formula & space group & method & result \\
\hline
Ba$_2$Zn$_3$In$_4$Ga & P$\bar{4}$m2 & DFT (r2SCAN) & In 5p orbital occupancy per atom 2.8; DOS-weighted average of E − E$_F$ over occupied In 5p states -2.34 eV; Ga 4s orbital occupancy per atom 1.2; DOS-weighted average of E − E$_F$ over occupied Ga 4s states -6.22 eV; Ga 4p orbital occupancy per atom 2.4; DOS-weighted average of E − E$_F$ over occupied Ga 4p states -2.93 eV \\
HfFeGe$_2$ & P4/nmm & DFT (r2SCAN) & Ge 4p orbital occupancy per atom 2.9; DOS-weighted average of E − E$_F$ over occupied Ge 4p states -3.35 eV \\
Ac$_2$MnIrO$_8$ & P$\bar{1}$ & r²SCAN+U & Mn 3d orbital occupancy per atom 4.8; occupied Mn 3d band center relative to the valence band maximum -4.15 eV; Ac 6d orbital occupancy per atom 1.0; occupied Ac 6d band center relative to the valence band maximum -3.28 eV; Ac 5f orbital occupancy per atom 0.4; occupied Ac 5f band center relative to the valence band maximum -2.72 eV \\
KHg(SCN)$_3$ & P2$_1$/m & DFT (r2SCAN) & N 2p orbital occupancy per atom 3.6; occupied N 2p band center relative to the valence band maximum -3.08 eV; S 3p orbital occupancy per atom 4.3; occupied S 3p band center relative to the valence band maximum -2.72 eV \\
Rb$_2$NbI$_2$Cl$_4$ & Fmmm & r²SCAN+rVV10 & Rb 4p orbital occupancy per atom 6.0; occupied Rb 4p band center relative to the valence band maximum -10.92 eV; Nb 4d orbital occupancy per atom 3.6; I 5p orbital occupancy per atom 5.4; occupied I 5p band center relative to the valence band maximum -2.25 eV; Cl 3p orbital occupancy per atom 5.5 \\
Cu2Ti3Nb(PO4)6 & R3 & r²SCAN+U & Cu 3d orbital occupancy per atom 9.8; occupied Cu 3d band center relative to the valence band maximum -0.69 eV; Ti 3d orbital occupancy per atom 1.9; occupied Ti 3d band center relative to the valence band maximum -5.86 eV; Nb 4d orbital occupancy per atom 2.6; occupied Nb 4d band center relative to the valence band maximum -7.43 eV \\
HfRuRhZn & Pmmm & DFT (r2SCAN) & Zn 3d orbital occupancy per atom 9.9; DOS-weighted average of E − E$_F$ over occupied Zn 3d states -6.80 eV \\
CaScPt$_2$Zn$_2$ & P$\bar{3}$m1 & DFT (r2SCAN) & Sc 3d orbital occupancy per atom 1.9; DOS-weighted average of E − E$_F$ over occupied Sc 3d states -2.63 eV; Pt 5d orbital occupancy per atom 9.3; DOS-weighted average of E − E$_F$ over occupied Pt 5d states -3.29 eV; Zn 3d orbital occupancy per atom 10; DOS-weighted average of E − E$_F$ over occupied Zn 3d states -7.42 eV \\